Simulation summary

## dissociation of gaseous ZrClBr3⁺ into ZrClBr2 and Br⁺
ωB97M-V//ωB97X-D3(BJ) results
remark: not checked against measurements
dissociation energy at 0 K: 5.37 eV

## antipolar orthorhombic (Pbca) ZrO2 with Mg on 3.12% of the cation sites and compensating vacancies on 1.56% of the O sites, clamped to the polar phase's (001) plane at +2% biaxial strain, in its own lowest orientation, one quasi-random Zr31MgO63 cell
HSE06 on r2SCAN+rVV10 geometries results
remark: not checked against measurements
energy relative to the polar Pca21 film: -9.2 meV per formula unit